formula  symmetry  theory  remark  result
ordered In1.5Al0.5Se3  Cm  r2SCAN+D3(BJ)  -  lowest Γ-point phonon frequency excluding acoustic modes (imaginary reported as negative) -27.38 cm^-1
AgIn4AlTe8  P-42m  mBEEF  doubtful  directional harmonic mean hole mass ⟨1/m_h*⟩⁻¹ 0.884 m₀